Al3Co4Ag (space group P3m1) by DFT (r2SCAN) → mean density of states in a window of roughly ±0.2 eV centred on E_F 0.678 states/eV per atom, spin polarisation in the vicinity of the Fermi level -53.59 %, largest on-site spin moment 2.015 μB
tetragonal GaAu₄Ca₅ (space group P4/mmm, tetragonal) by OFR2 (remark: doubtful) → mean density of states in a window of roughly ±0.2 eV centred on E_F 0.678 states/eV per atom
cubic PtIrBa₂Se₆ (space group Fm-3m, cubic), at p = 4 GPa by hybrid DFT (HSE06) → mean density of states in a window of roughly ±0.2 eV centred on E_F 0.704 states/eV per atom
trigonal Au₂PbBaAs₂ (space group P-3m1, trigonal), +0.8% (11-20) biaxial strain by hybrid DFT (HSE06) → mean density of states in a window of roughly ±0.2 eV centred on E_F 0.105 states/eV per atom
hexagonal Hf₅Mg (space group P-62m, hexagonal) by HSE12 → mean density of states in a window of roughly ±0.2 eV centred on E_F 0.422 states/eV per atom
cubic CoRuZrGe (space group F-43m, cubic) by SCAN → mean density of states in a window of roughly ±0.2 eV centred on E_F 0.320 states/eV per atom, avg. Fermi velocity v_F 3.976 10⁵ m/s, spin polarisation in the vicinity of the Fermi level 98.62 %, largest on-site spin moment 1.212 μB
WMo2Ni2 (space group I4mm), -2.4% uniaxial strain along [001] by TASK → mean density of states in a window of roughly ±0.2 eV centred on E_F 0.294 states/eV per atom
tetragonal CdPd₆Pt (space group P4/mmm, tetragonal) by OFR2 → mean density of states in a window of roughly ±0.2 eV centred on E_F 1.595 states/eV per atom